SevenNet-0 (machine-learned potential) run on PbSnZr₂Sr₄O₁₂ [P4/m] (remark: doubtful: the cell and its end members may not have kept one structure) finished: energy of mixing from Sr2ZrSnO6 and Sr2ZrPbO6 in the P4/mbm structure = 5.857 meV/atom